orthorhombic CuNb2O6 by derived from Berry phases for the Born charges (r2SCAN+U) => maximum principal-axis Born charge Z* for Nb 7.10 e